elemental silicon-I, interstitial rhenium atom, charge 0, spin 1/2, about D2 symmetry, nucleus: Si with 4 Si at 2.35 to 2.39 Å and 1 Re at 2.72 Å, 2.72 Å from the atom with the most spin, mean of 2 alike, the lower in isotropic coupling's size of 2 such
functional: PBEsol on HSE06 geometries
remark: not a gapped ground state in this method; sensitive to the k-mesh; rough, as it's sensitive to the k-mesh; the isotropic part lacks core polarization
²⁹Si isotropic hyperfine coupling constant: 3.53 MHz
A_dip(²⁹Si) (A∥ = A_iso + 2A_dip): -0.13 MHz

beta-carborundum, complex formed by a silicon vacancy and an interstitial hydrogen atom, 3C polytype, charge 0, spin 3/2, about C3v symmetry, nucleus: Si with 4 C at 1.85 to 1.89 Å, 1.85 Å from the atom with the most spin, mean of 6 alike
functional: r²SCAN on HSE06 geometries
remark: a state with opposed spins is lower; not HSE06's ground state; the isotropic part lacks core polarization
²⁹Si isotropic hyperfine coupling constant: 11.0 MHz
A_dip(²⁹Si) (A∥ = A_iso + 2A_dip): 0.16 MHz

Si2N2O (Cmc21), O on N's site next to a vacancy of N, charge -1, spin 1/2, about C1 symmetry, nucleus: Si with 1 O at 1.64 Å and 3 N at 1.69 to 1.75 Å, 3.31 Å from the atom with the most spin
functional: r²SCAN on HSE06 geometries
remark: the isotropic part lacks core polarization
²⁹Si isotropic hyperfine coupling constant: -64.3 MHz
A_dip(²⁹Si) (A∥ = A_iso + 2A_dip): -3.52 MHz

α-quartz silicon dioxide, complex formed by substitutional aluminum on the silicon site and an interstitial copper atom, charge +1, spin 1/2, about C1 symmetry, nucleus: Si with 4 O at 1.59 to 1.64 Å, 2.8 Å from the atom with the most spin
functional: hybrid DFT (HSE06)
remark: the isotropic part lacks core polarization
²⁹Si isotropic hyperfine coupling constant: 2.81 MHz
A_dip(²⁹Si) (A∥ = A_iso + 2A_dip): 0.55 MHz

β-trisilicon tetranitride (P63/m), substitutional aluminum on the silicon site, charge 0, spin 1/2, about Cs symmetry, nucleus: Si with 4 N at 1.73 to 1.74 Å, 3.36 Å from the atom with the most spin, mean of 4 alike
functional: PBEsol on HSE06 geometries
remark: the isotropic part lacks core polarization
²⁹Si isotropic hyperfine coupling constant: 4.17 MHz
A_dip(²⁹Si) (A∥ = A_iso + 2A_dip): -0.34 MHz

wurtzite aluminium nitride, substitutional silicon on the nitrogen site, charge +1, spin 1, about Cs symmetry, nucleus: Si with 4 Al at 2.26 to 2.41 Å, part of the defect and with the most spin
functional: r²SCAN on HSE06 geometries
remark: the isotropic part lacks core polarization
²⁹Si isotropic hyperfine coupling constant: -37.6 MHz
A_dip(²⁹Si) (A∥ = A_iso + 2A_dip): 36.8 MHz

zircon-type hafnium orthosilicate, silicon vacancy, charge 0, spin 1, about C1 symmetry, nucleus: Si with 4 O at 1.62 to 1.64 Å, 3.08 Å from the atom with the most spin
functional: DD-PBE0 on HSE06 geometries
remark: a lower, rearranged state exists; the state is in doubt; the isotropic part lacks core polarization
²⁹Si isotropic hyperfine coupling constant: 0.39 MHz
A_dip(²⁹Si) (A∥ = A_iso + 2A_dip): -0.41 MHz

zinc blende Si0.5Ge0.5 (F-43m), complex formed by an interstitial hydrogen atom and an interstitial oxygen atom, an ordered alloy, charge 0, spin 1/2, about Cs symmetry, nucleus: Si with 1 H at 1.52 Å, 1 O at 1.63 Å and 2 Ge at 2.35 Å, 3.13 Å from the atom with the most spin
functional: r²SCAN on HSE06 geometries
remark: this charge is never the stable one; rough, as it's sensitive to the k-mesh; the isotropic part lacks core polarization
²⁹Si isotropic hyperfine coupling constant: -17.4 MHz
A_dip(²⁹Si) (A∥ = A_iso + 2A_dip): -2.20 MHz